Crystal & Symmetry & System & Method & Remark & Result \\
\hline
clean germanium (100) surface with p(2×2) ordering of buckled dimers & - & reaction GeCl4 → GeCl3* + Cl*, in-plane cell area 1.28 nm², pressure of the gas 10 Pa & transition-state theory on rev-vdW-DF2//r2SCAN+rVV10 & this method missed its lab check on sticking probabilities; a lower path may exist & log10 of the net rate per site in s⁻¹ at 150 °C, ignoring competing reactions 2.0; log10 of the net rate per site in s⁻¹ at 250 °C, ignoring competing reactions 1.7; log10 of the net rate per site in s⁻¹ at 350 °C, ignoring competing reactions 1.5; log10 of the net rate per site in s⁻¹ at 450 °C, ignoring competing reactions 1.4 \\
gaseous GeBrI & - & name: bromoiodogermylene & CCSD(T)//ωB97X-D3(BJ) & not checked against measurements & adiabatic ionization energy 9.25 eV; EA (adiabatic) 1.78 eV \\
W at the Σ9 (221)[1-10] symmetric tilt boundary in face-centred cubic Cu & - & 1.3 solute atoms/nm² & DFT-PBEsol & the same calculation in r2SCAN missed its lab check & segregation energy at the most favorable segregation site, referenced to the lowest-energy bulk Cu site (negative means segregation is favorable) -0.19 eV \\
otherwise unpassivated Si(001)-(2×1) with Ge in the topmost layer & - & reaction PH* → P* + H* (decomposition of an adsorbed fragment; the group's H moves to a surface Ge atom that is bonded to its site) bridging neighbouring atoms of two dimers in one row (Ge and Ge), surface supercell of 2.36 nm² & rev-vdW-DF2//r2SCAN+rVV10 & r2SCAN+rVV10 missed its lab check on barriers; other bonds change too; the path was followed in a higher electronic state; the surface rearranged as it relaxed & barrier height with respect to the start of the path 1.26 eV; reverse barrier 0.49 eV \\
hydroxylated m-HfO2(-111) slab with 2.3 singly coordinated and 2.3 bridge-bonded OH groups per nm² of surface & - & C atom (in C2F3O2; bonded to 3 F and C) of the adsorbed product of the step OH* + CF3COOH → O2CCF3* + H2O, at a coverage of 0.76/nm² & HSE06 ΔSCF on r2SCAN+rVV10 geometries & its lab check passed, but had no case like this; the product may have lower forms & C 1s BE (vs. E_vac of the adsorbate-free surface, one-point calibration to experiment) 297.91 eV \\
a 5-layer stack of MoS2 in AbA CaC BcB AbA BaB stacking & - & sites lettered from the bottom, anions in capitals & HSE06-D3(BJ) on r2SCAN+rVV10 geometries & not checked against measurements & electrostatic potential of the top vacuum region relative to the bottom one 153.7 mV; out-of-plane polarization P_2D (positive upward) 1.361 pC/m \\
a-InGaZnO4:O_i & - & at a site where it rests at charge 0 as a peroxide ion, with O bonded to Zn at 2.05 Å, Ga at 2.07 Å, and O bonded to Ga at 1.95 Å, Zn at 2.10 Å, In at 2.28 Å & DFT (r2SCAN) & a learned potential made the glass; not checked against measurements, and a related check on crystals missed; a single hole may be bound too weakly; one site in one model & effective electron correlation energy (U) 0.22 eV \\
gas-phase reaction [LaH3]2 → 2 LaH3 & - & - & ωB97M(2)//PBE0-D3(BJ) & not checked against measurements & ΔH_diss(298 K) 305.7 kJ/mol \\
cyclo[CCHCHCHCH]_ad → CHCHCHCHC_ad on the (110) surface of W & - & - & r2SCAN+rVV10//rev-vdW-DF2 & the same calculation in rev-vdW-DF2 missed its lab check & ETS − EIS, with the adsorbed reactant as initial state 0.45 eV \\
thin-film AlN(0001) capacitor (wurtzite phase, SrO-terminated SrNbO3(001) electrodes, short-circuited) & - & 8 cation layers thick, cubic perovskite SrNbO3 strained to match the film, single domain with abrupt interfaces & spin-polarized r2SCAN+rVV10 on geometries relaxed without spin & the same calculation in r2SCAN+rVV10 missed its lab check; the electrode is strained by up to 5.7%; an electrode reconstructed; sensitive to spin; includes any change in the interface's bonding & ΔΦB for electrons (P away from electrode − P toward electrode) 3.37 eV \\
polar orthorhombic Hf0.5Zr0.5O2 (space group 29) with cation-site Gd at 6.25% and compensating O vacancies on 1.56% of the O sublattice & - & (111) film, -3% biaxial strain, Hf15Zr15Gd2O63 SQS cell, homogeneous polarization switching via the tetragonal phase & HSE06 on r2SCAN+rVV10 geometries & not checked against measurements & ferroelectric switching energy barrier 33.4 meV per formula unit \\
pristine Ru(0001) & - & reaction Hf(OiPr)4 → C12H27HfO4* + H* (by C-H scission; Hf(OiPr)4 = tetraisopropoxohafnium) at a full inhibitor layer of (dimethylamino)trimethylsilane (bound by SiMe3(NMe2) → SiC5H14N* + ½ H2; 1.9 per nm²), less one molecule per cell,, supercell area of 1.57 nm² & r2SCAN+rVV10 & - & net Bader charge of the reacting Ru atom at the TS 0.05 e; net Bader charge of the reacting C atom at the TS 0.42 e; net Bader charge of the reacting H atom at the TS -0.08 e \\
non-crystalline SiO2 carrying 4.1 OH per nm² of surface & - & Mo atom (in C8H18MoN2; bonded to 2 N, and to 2 O of the surface) of the adsorbed product of the step O-H* + O-Mo(NtBu)2(NMe2)* → (O)2Mo(NtBu)2* + HNMe2 (earlier: Mo(NtBu)2(NMe2)2 binds at O-H and loses NMe2 as HNMe2), at a coverage of 0.69/nm² & r2SCAN ΔSCF on r2SCAN+rVV10 geometries & not checked against measurements; one small patch, and a learned potential made the glass; the surface is metastable, as it has a lower form; the product may have lower forms; less sure for a transition metal in a compound & core-level Mo 3d5/2 binding-energy shift (relative to Mo bonded to 4 N in gaseous Mo(NtBu)2(NMe2)2) 1.64 eV; initial-state part of the Mo 3d5/2 shift (relative to Mo bonded to 4 N in gaseous Mo(NtBu)2(NMe2)2) 1.99 eV; final-state (screening) part of the Mo 3d5/2 shift (relative to Mo bonded to 4 N in gaseous Mo(NtBu)2(NMe2)2) -0.35 eV \\
amorphous oxide of Ga and Zn in the atomic ratio 1:2 & - & 10 O atoms (those within 4 Å of the defect) at an O vacancy (charge 0; the missing O was bonded to 1 Ga and 3 Zn; nearest metals Zn at 1.5 Å, Ga at 1.7 Å, Zn at 2.0 Å, Zn at 3.1 Å and Zn at 3.2 Å) & DFT (r2SCAN) & not checked against measurements; a learned potential made the glass & mean initial-state chemical shift in O 1s binding energy with respect to the same sites in the defect-free host -0.14 eV \\
6-cation-layer free-standing (10-10) slab of hexagonal wurtzite ZnO (P63mc) & - & 2×1 supercell, 1 NH3 adsorbed on each surface per 34 Å² cell & r2SCAN+rVV10 & not checked against measurements; sensitive to the arrangement of H & magnitude of the vacuum-level step across the film 0.03 eV; ionisation potential shift relative to the clean slab (measured from the bulk valence band maximum, averaged over the two faces) -2.19 eV \\
dissociative electron attachment to gas-phase Re(O)H yielding ReH⁻ + O & - & - & ωB97M-V//ωB97X-D3(BJ) & not checked against measurements; includes a large, rough spin-orbit shift; a ground state's spin is unsure & thermodynamic threshold energy at 0 K 5.45 eV \\
SiH4 on (CH3)3CN-precovered Mo(110) (2.9 (CH3)3CN/nm²) & - & A = 1.75 nm² & rev-vdW-DF2 & it may split as it lands & total net Bader charge summed over the adsorbate atoms -0.72 e; change in surface work function after adsorption -0.02 eV; highest harmonic vibrational frequency of the adsorbate 2092 1/cm \\
second transition state in the aqueous oxidation of the Si-Ge bond of SiH(GeH3)F-GeH3 (a cluster model of SiGe) by peracetic acid & - & 3 further explicit waters, etchant at 1 mol/L, multistep oxidation; at this point: Ge-O forms, Si-Ge breaks, O-O breaks and 2 H transfers & ωB97M-V/SMD//B3LYP-D4 & - & Si-Ge WBO (bond to leaving group) 0.72; q_IAO(central Si) 0.95 e; IAO atomic charge on the departing Ge atom 0.20 e \\
antiparallel bilayer of ZrSe2 on GaSe sliding from AbbA BaC to AbbA CbA stacking & - & stacking listed bottom to top, anions in uppercase, layers strained to a common in-plane lattice constant & r2SCAN+rVV10 & not checked against measurements & cell parameter a 3.769 Å; in-plane biaxial strain of the GaSe layer 0.49 %; in-plane biaxial strain of the ZrSe2 layer -0.59 %; Δ(V_vac,top − V_vac,bottom) -50.6 mV; 2D ferroelectric polarization (half the magnitude of the out-of-plane dipole change per area on switching) 0.224 pC/m; interlayer binding energy (in AbbA CbA stacking) 16.58 meV/Å² \\
gaseous ZrCp(OH)2⁺ & - & singlet, cation of: (cyclopentadienyl)dihydroxozirconium & ωB97X-D3(BJ) & - & min. Zr-C distance (centre to ligand) 2.452 Å; largest Zr–C separation between centre and ligand 2.482 Å; Zr(center)–O(ligand) distance 1.890 Å; smallest Cp–Zr–O bond angle 122 °; max ∠(Cp–Zr–O) 123 °; O–Zr–O valence angle 115 ° \\
Si (elemental silicon) & #227 & silicon recoil atom, 4 Si nearest neighbours, 144-atom supercell at 0 K, initial velocity ~3° from [311] and 32° from the vector to one of those neighbours, aimed to miss the Si atom 2.0 Å ahead by 1.2 Å & r2SCAN molecular dynamics & not checked against measurements; an atom ends near the limit at which its site counts as vacant; the damage lies in a narrow window, as a stronger kick left none; may be too low, as the damage wasn't relaxed & threshold displacement energy for Frenkel pair formation (not necessarily involving the struck atom) 23.7 eV \\
amorphous oxide of Ga and Zn in the atomic ratio 1:5 & - & O atom (neighbours Zn at 1.95 Å (which has 4 O), Zn at 1.97 Å (4 O), Zn at 1.99 Å (3 O), Zn at 2.04 Å (4 O); 3.16 Å from the defect) at an O vacancy (charge +1; the missing O was bonded to 1 Ga and 2 Zn; nearest metals Zn at 1.7 Å, Zn at 1.8 Å, Ga at 2.5 Å, Zn at 2.7 Å and Zn at 2.8 Å) & DFT (r2SCAN) & a learned potential made the glass; this form is never the stable one in HSE06 & s-projected atomic spin population (PAW sphere) 0.004 electrons; α minus β p-electron population in the atom's PAW sphere 0.050 electrons \\
non-crystalline Ta2O5 with 4.7 surface OH groups per square nanometer & - & H2 adsorbed on a full inhibitor layer of acetic acid (bound by AcOH + OH* → C2H3O2* + H2O; 3.9 per nm²), supercell area of 1.27 nm² & HSE06-D3(BJ)//r2SCAN+rVV10 & r2SCAN+rVV10 missed its lab check on layers' densities and losses; one patch of a glass that a learned potential made; the reference surface relaxed to a lower form; the slab has a lower form & adsorption energy for molecular (undissociated) adsorption, negative if favorable -0.11 eV \\
unsupported (011) nanosheet comprising 8 cationic layers of orthorhombic Pca21-ZrO2 & - & polar axis: c, in-plane lattice: relaxed, areas: as cut, surfaces: bare, face labels: by as-cut polarization & r2SCAN+rVV10 & not checked against measurements; the film left that phase as it relaxed, and what it became depends on the search & d_1,2 (cation layers numbered from the P+ surface) 1.095 Å; d_2,3 (cation layers numbered from the P+ surface) 2.612 Å; d_3,4 (cation layers numbered from the P+ surface) 1.226 Å; d_4,5 (cation layers numbered from the P+ surface) 2.539 Å; d_5,6 (cation layers numbered from the P+ surface) 1.226 Å; d_6,7 (cation layers numbered from the P+ surface) 2.611 Å \\